| crystal | space group | theory | result |
|---|---|---|---|
| HfZr2VN4 | P3m1 | r2SCAN meta-GGA | density 8.755 g/cm³; mean distance to the nearest neighbour 2.212 Å; lattice constant a 3.079 Å; lattice constant c 10.81 Å; mean distance from the V site to its 6 nearest neighbours 2.157 Å |
| CsKPt3Se4 | Fmm2 | HSE06 hybrid DFT | density 6.578 g/cm³; mean distance to the nearest neighbour 2.744 Å; lattice constant a 6.628 Å; lattice constant b 11.30 Å; lattice constant c 14.47 Å; mean distance from K to its 15 nearest neighbours 3.843 Å |
| ScBa2TaO6 | Amm2 | r2SCAN meta-GGA | density 7.040 g/cm³; mean distance to the nearest neighbour 2.149 Å; lattice constant a 8.306 Å; lattice constant b 5.817 Å; lattice constant c 5.825 Å; mean distance from the Ba site to its 3 nearest neighbours 2.799 Å |
| BaCu4As2 | Cmmm | r2SCAN meta-GGA | density 6.958 g/cm³; mean distance to the nearest neighbour 2.546 Å; lattice constant a 4.086 Å; lattice constant b 15.34 Å; lattice constant c 4.124 Å; mean distance from the As site to its 4 nearest neighbours 2.401 Å |
| Ti3IrCuIn3 | P-6 | r2SCAN meta-GGA | density 8.790 g/cm³; mean distance to the nearest neighbour 2.684 Å; lattice constant a 7.264 Å; lattice constant c 3.075 Å; mean distance from the Cu site to its 11 nearest neighbours 2.804 Å |
| Ti6PdSn | Pm-3 | r2SCAN meta-GGA | density 6.285 g/cm³; mean distance to the nearest neighbour 2.577 Å; lattice constant a 5.135 Å; mean distance from the Sn site to its 12 nearest neighbours 2.890 Å |
| TaNbMo8 | P-1 | r2SCAN meta-GGA | density 10.78 g/cm³; mean distance to the nearest neighbour 2.736 Å; lattice constant a 5.267 Å; lattice constant b 5.270 Å; lattice constant c 6.362 Å; mean distance from Ta to its 8 nearest neighbours 2.772 Å |
| Ir2ZnSi | P4/mmm | r2SCAN meta-GGA | density 14.88 g/cm³; mean distance to the nearest neighbour 2.542 Å; lattice constant a 2.868 Å; lattice constant c 6.487 Å; mean distance from the Si site to its 8 nearest neighbours 2.484 Å |